Calculated properties

ReTl$_{2}$Br$_{6}$ (I4/m) by r2SCAN+rVV10 => V/N 29.9 Å^3/atom
CoAsTe (Pmn2$_{1}$) by r2SCAN+rVV10 => magnetic moment per atom 0.00 μ_B/atom
Mn$_{2}$CaSb$_{2}$ (P4$_{2}$mc) by r2SCANh => V/N 26.9 Å^3/atom
Pt$_{3}$Cs$_{2}$As$_{4}$ (Fmmm) by DFT-r2SCAN => V/N 31.9 Å^3/atom
Sn$_{2}$MgF$_{6}$ (P2$_{1}$/c) by DFT-r2SCAN => ΔH$_{f}$ -2.85 eV per atom
K2SrCd3 (P63/mmc) by DFT-PBE => ΔH$_{f}$ -0.09 eV per atom
FeMnSe$_{2}$ (Cm) by DFT-HSE06 => calculated band gap 2.66 eV
MnCr2O2F4 (P42/mnm) by r2SCAN+U+rVV10 => V/N 11.2 Å^3/atom
Ag$_{2}$SrO$_{4}$ (I4$_{1}$/a) by DFT-PBEsol => magnetic moment per atom 0.00 μ_B/atom
BeOsCoTa (F$\bar{4}$3m) by DFT-r2SCAN => magnetic moment per atom 0.00 μ_B/atom
ZrBr$_{2}$ (zirconium dibromide) (R3m) by optB86b-vdW => exfoliation energy (E$_{exf}$) 20.6 meV/Å²
V$_{2}$NaF$_{6}$ (P4$_{2}$/mnm) by DFT-r2SCAN => theoretical density 3.60 g/cc, atomization energy per atom 4.93 eV per atom, Fermi-level density of states 0.318 per eV per atom
MnPd3H (Pm-3m) by DFT-r2SCAN => theoretical density 10.01 g/cc, energy relative to competing phases -21 meV atom⁻¹, atomization energy per atom 3.91 eV per atom, Fermi-level density of states 0.35 per eV per atom
ZrBe2 (Imma) by DFT-r2SCAN => magnetic moment per atom 0.00 μ_B/atom
Ti$_{2}$Th$_{2}$Sb$_{2}$O$_{3}$ (I4/mmm) by DFT-r2SCAN => bulk elastic modulus 121 GPa
NaAuS2 (P4/mbm) by DFT-r2SCAN => theoretical density 5.45 g/cc, energy relative to competing phases 53 meV atom⁻¹, atomization energy per atom 3.18 eV per atom